Computed values

cubic CaAlNi4 (F-43m, cubic) was studied in HSEsol, where its cell volume per atom equals 13.0 Å^3/atom.

Within HSE06+D3(BJ), triclinic AsSe2S3F (P1, triclinic) (remark: doubtful: it relaxed to a cell whose proportions differ from the given one's by over 8%) is found to have a cell volume per atom of 23.6 Å^3/atom.

Within HSE03, L12 TiRh3 (uniaxial strain ∥ [111]: +3%) is found to have a theoretical bandgap of 0.00 eV. Experiment gives unstrained TiRh3 (Pm-3m) a band gap of 0 eV (a metal, no gap).

Within Tersoff (force field), tetragonal Ge2Si (I-4m2, tetragonal) (+3% shear, axes [001] and [110]) is found to have an E_strain of 4.177 meV per atom and a τ of 2.059 GPa.

Within HSE06, trigonal Co2In3 (P-3m1, trigonal) is found to have a magnetization M of 0.76 μB/atom.

Within r2SCAN+D3(BJ), rhombohedral LaH2Br (R-3m, rhombohedral) (pressurized to 6 GPa) is found to have a cell volume per atom of 16.5 Å^3/atom.

Within r2SCAN+D3(BJ), BiSF (P3m1) is found to have an a-axis length of 4.007 Å, a c of 4.347 Å, a density of 7.142 g/cm^3 and a nearest-neighbor distance averaged over all atoms of 2.529 Å.

Within r2SCAN, Z-phase TaCrN (P4/nmm, tetragonal) is found to have a density of states within about 0.2 eV of the Fermi energy of 0.337 states/eV per atom.

trigonal Ba2ZnH6 (P-3m1, trigonal) was studied in PBEsol, where its hole effective mass (harmonic mean over directions) equals 0.502 m₀, its isotropic shear modulus μ (Hill approximation) equals 34.70 GPa, its Young's modulus (Voigt–Reuss–Hill average) equals 83.03 GPa, its second-order elastic constant C11 equals 105.1 GPa and its second-order elastic constant C12 equals 21.71 GPa.

Within LDA, monoclinic La2YF3At6 (Cm, monoclinic) (remark: doubtful: it includes the strain energy of another functional's geometry) is found to have a formation energy from the elements of -2.43 eV per atom.

rutile GeO2 (P42/mnm) was studied in LDA (remark: doubtful: it includes the strain energy of another functional's geometry), where its formation energy from the elements equals -2.04 eV per atom. Experiment gives it a formation enthalpy of -580 kJ/mol, or -2 eV/atom (tetragonal, 298 K).

tetragonal Au2AgCu2Sn (P-4m2, tetragonal) was studied in PBEsol, where its theoretical bandgap equals 0.00 eV.

Within HSE06, Rb2NaLiTe2 (P-4m2) is found to have a theoretical direct gap Eg,dir of 3.074 eV.

Within PBEsol, cubic Ti6PdPt (Pm-3, cubic) is found to have a cell volume per atom of 15.5 Å^3/atom.

Within HSE06, tetragonal MgBeSi2P4 (I-4, tetragonal) is found to have an effective mass of electrons of 0.36 m₀.

Within vdW-DF3-opt2, tetragonal CaZrPt2Sn (I-4m2, tetragonal) is found to have a cell volume per atom of 21.9 Å^3/atom.

Within PBEsol, tetragonal TiSnO4 (I-4m2, tetragonal) (SL with (m, n) = (1, 1)) is found to have a highest Γ-point phonon frequency of the simulation cell of 760.8 cm^-1.

orthorhombic AgGe2SiP4 (Fmm2, orthorhombic) was studied in HSE06, where its density of states within about 0.2 eV of the Fermi energy equals 0.131 states/eV per atom.

Within HSEsol, cubic Co2CuAl (Fm-3m, cubic) (with the lattice vectors of Rh2CuAl) (remark: doubtful; without LO-TO splitting) is found to have a highest Γ-point phonon frequency of 297 cm^-1.

orthorhombic Hf3MoIr2 (Cmmm, orthorhombic) was studied in PBEsol, where its cell volume per atom equals 17.1 Å^3/atom.

Sc2HfIr2 (P-3m1) (+2.25% uniaxial strain along [11-20]) was studied in HSE12s, where its theoretical bandgap equals 0.00 eV.

Within PET-MAD-S 1.6+D3(BJ) (machine-learned potential), monoclinic Ta3Nb3As3Sb2P (C2, monoclinic) (-0.75% isotropic strain within the (001) plane) is found to have a lowest optical-branch frequency at the BZ center (negative for an imaginary mode) of 84.18 cm^-1.

Within WC, rhombohedral BaPbS2 (R-3m, rhombohedral) is found to have a cell volume per atom of 29.0 Å^3/atom.

CsKMg2SbAs (Imm2) was studied in PBEsol (remark: doubtful), where its ⟨ε∞⟩ equals 7.476 and its n∞ (orientational average) equals 2.734.

Within HSE06, trirutile MgBi2O6 (+0.5% isotropic strain within the (001) plane) is found to have a theoretical direct gap Eg,dir of 1.194 eV, an E_strain of 0.431 meV per atom and a mean in-plane stress (negative in compression) of 1.119 GPa. In experiments on unstrained MgBi2O6 (P42/mnm), the optical gap is 1.8 eV (diffuse reflectance).

trigonal InAl3B2Sb6 (P3m1, trigonal) was studied in PET-OMat-S (machine-learned potential), where its lowest optical-branch frequency at the BZ center (negative for an imaginary mode) equals 26.03 cm^-1.

Within B3LYP, WO3 (P-421m) (+1.5% biaxial strain in the (001) plane) (remark: without LO-TO splitting) is found to have a highest Γ-point phonon frequency of 1044 cm^-1.

Within PBEsol, orthorhombic DyYTi4Co4 (Cmmm, orthorhombic) is found to have a formation energy from the elements of -0.30 eV per atom.

tetragonal In3BN2P2 (P-4m2, tetragonal) was studied in HSEsol, where its theoretical bandgap equals 0.00 eV.

Within PBEsol, rhombohedral MgInGaHfO6 (R3, rhombohedral) is found to have a bulk modulus K of 174 GPa.

Within r2SCAN, tetragonal Ca4AsSbO (I4mm, tetragonal) (under biaxial strain of +1.6% in the (100) plane, other dimensions fixed) is found to have an E_strain of 4.863 meV per atom and a mean in-plane stress (negative in compression) of 1.923 GPa.

Within HSE06, monoclinic MgAgF4 (P2_1/c, monoclinic) is found to have a density of states within about 0.4 eV of the Fermi energy of 0.220 states/eV per atom.